First-principles data

crystal; space group; functional; remark; polycrystalline shear wave velocity [km/s]; Debye temperature (elastic) [K]
GaAl₂BN₄; Pm; HSE06; -; 5.597; 878.4
YAgTe₂; C2/m; PBEsol; doubtful: it relaxed to a cell whose proportions differ from the given one's by over 8%; 1.826; 202.4
SrCaN₂H; P1̄; PET-OMat-S (machine-learned potential); -; 2.762; 359.3
NaLi₂WO₃F₃; R3; PBEsol; -; 2.537; 374.2
In₃P₂As; C222; PET-OMAD-S+D3(BJ) (machine-learned potential); -; 2.365; 267.3
BaYZn₃Ag; Cc; PET-OMat-S (machine-learned potential); -; 1.796; 205.2
AlB4N5; R3m; PBEsol; -; 8.373; 1457
SrFe2S4; I4/m; HSE03; -; 1.992; 228.2
PdTeSe4; P2/m; PBEsol; -; 1.772; 209.4
Ba₂CdBiAs; Cmc2₁; MACE-MPA-0 (machine-learned potential); -; 1.557; 154.6
CuGa₂AsSeS; C222₁; PET-MAD-S 1.6 (machine-learned potential); -; 2.588; 310.6
Pt₄P₃N₅; R3; MACE-MPA-0 (machine-learned potential); -; 1.963; 282.3